DFT results

1. rhombohedral RbCeS₂ (space group R3̄m): r2SCAN+rVV10 square root of the per-axis mean-square displacement (MSD) of Rb at 0 K 0.051 Å, square root of the per-axis mean-square displacement (MSD) of Ce at 0 K 0.036 Å, square root of the per-axis mean-square displacement (MSD) of S at 0 K 0.054 Å
2. tetragonal WOBr₄ (space group I4): r²SCAN refractive index for light polarized perpendicular to the c axis 2.540, refractive index nc (E ∥ c) 2.312
3. YAB (YAl₃(BO₃)₄), for T = 600 K: r²SCAN κL ∥ a (within one 100 nm grain) 4.7 W m-1 K-1, intragrain lattice thermal conductivity along b for a grain size of 100 nm 4.7 W m-1 K-1, phonon thermal conductivity in the c direction inside one 100 nm grain 4.3 W m-1 K-1
4. orthorhombic Rb₂O₂H₂SeCl₄ (space group Cmc2₁), p-type conduction: HSE06+SOC S at carrier concentration 1e+18 cm⁻³ and T = 600 K 696 μV K⁻¹, S at carrier concentration 1e+19 cm⁻³ and T = 600 K 498 μV K⁻¹, S at carrier concentration 1e+20 cm⁻³ and T = 600 K 303 μV K⁻¹, S at carrier concentration 1e+21 cm⁻³ and T = 600 K 124 μV K⁻¹
5. tetragonal Tb₂Ti₂O₅S₂ (space group I4/mmm), for T = 600 K: r²SCAN cutoff frequency for 50% of the phonon heat transport 69 1/cm, cutoff frequency for 90% of the phonon heat transport 347 1/cm
6. rhombohedral BiScO₃ (space group R3c), p-type conduction: HSE06+SOC S at carrier concentration 1e+18 cm⁻³ and T = 600 K 843 μV K⁻¹, S at carrier concentration 1e+19 cm⁻³ and T = 600 K 644 μV K⁻¹, S at carrier concentration 1e+20 cm⁻³ and T = 600 K 446 μV K⁻¹, S at carrier concentration 1e+21 cm⁻³ and T = 600 K 250 μV K⁻¹
7. rhombohedral As₂TeSe₂ (space group R3̄m): HSE06+SOC equilibrium electron-hole pair density of the undoped crystal at 300 K 5.5e+14 per cm³, equilibrium electron-hole pair density of the undoped crystal at 600 K 3.1e+17 per cm³, equilibrium electron-hole pair density of the undoped crystal at 900 K 4e+18 per cm³
8. trigonal BaMg₂Sb₂ (space group P3̄m1): r2SCAN+rVV10 dν/dP of the highest-wavenumber mode 5.2 cm-1/GPa, mode Grüneisen parameter γ(ω_max) 0.87, lowest mode Grüneisen constant from 50 cm-1 upwards 0.87, B 41 GPa